DFT results

| crystal | case | functional | result |
|---|---|---|---|
| Ir(cyclo[CCHCHCHCH])(CO)2 on Ir(211) | - | rev-vdW-DF2 | d_min(Ir_ads-Ir_surf) 2.70 Å; minimum bond length from adsorbed-species carbon to surface iridium 2.02 Å; maximum Ir–C bond distance in the adsorbate 2.16 Å; maximum C–C bond distance in the adsorbate 1.51 Å; maximum C–O bond distance in the adsorbate 1.18 Å |
| Ir(acac)2 adsorbed on Al/Ir-terminated IrAl(110) | acac: acetylacetonate | rev-vdW-DF2 | d_min(Ir_ads-Ir_surf) 2.52 Å; minimum bond length from adsorbed-species oxygen to surface aluminum 1.78 Å; minimum bond length from adsorbed-species carbon to surface iridium 2.19 Å; minimum bond length from adsorbed-species carbon to surface aluminum 2.54 Å; length of the Ir–C bond in the adsorbed state 2.05 Å; maximum C–C bond distance in the adsorbate 1.54 Å |